Calculated properties

According to SevenNet-0+D3(BJ) (machine-learned potential), Li$_2$BaMgP$_2$O$_8$ (space group P-3m1, No. 164) (remark: without LO-TO splitting) has an ω$_{max}$(Γ) of 1070 cm⁻¹.